Computed values

reaction of the OH⁻ anion with GaCl₂(H₂O)–OGa(OH)₂(H₂O) (model compound for Ga₂O₃) that cleaves the Ga–O linkage in water, 3 additional explicit water molecules, 1 M etchant, hydrolysis; PBE0-D3(BJ)/SMD//B3LYP-D4 (remark: this method missed its lab check; the metal has fewer neighbors than in many solids, so may react far more easily than its film; the metal may hold too few waters; ωB97M-V's barriers on metals are below measured ones; forms with a further bridge, which can be much lower, were left out); maximum Gibbs energy rise from the reactants or any minimum to a later transition state at 25 °C 32.2 kJ mol⁻¹; log10 of the per-bond transition state theory rate in s⁻¹ at 25 °C in 1 M etchant 7.2
Zr–O bond cleavage in Zr(OH)F₂-OZr(OH)₃ (a cluster model of ZrO₂) by H₃PO₄ in aqueous solution, 3 further explicit waters, etchant at 1 mol/L, a second alternative to the lowest path found, a path on which the metal first binds the new group; ωB97M-V/SMD//B3LYP-D4 (remark: this method missed its lab check; the metal has fewer neighbors than in many solids, so may react far more easily than its film; the metal may hold too few waters; ωB97M-V's barriers on metals are below measured ones; forms with a further bridge, which can be much lower, were left out); maximum Gibbs energy rise from the reactants or any minimum to a later transition state at 25 °C 60.7 kJ mol⁻¹